Simulation summary

* chlorinated m-HfO2(-111) with 2.3 terminal Cl and 6.9 bridging Cl per nm², recoil ejection of Cl from the surface, PKA: Cl with 3 Cl–Hf bonds to the surface, depth from topmost atom: 0.47 Å, E_PKA = 5.999 eV, direction: outward normal, cell: 1.31 nm², temperature: 0 K, one trajectory: r2SCAN molecular dynamics (remark: the fragment may still share charge with the slab where its flight was stopped) normal kinetic energy of the Cl atom at 9.34 fs 5.29 eV, normal kinetic energy of the Cl atom at 19.93 fs 4.09 eV, normal kinetic energy of the Cl atom at 32.05 fs 3.05 eV, normal kinetic energy of the Cl atom at 43.55 fs 2.38 eV, normal kinetic energy of the Cl atom at 59.26 fs 1.79 eV, normal kinetic energy of the Cl atom at 76.92 fs 1.41 eV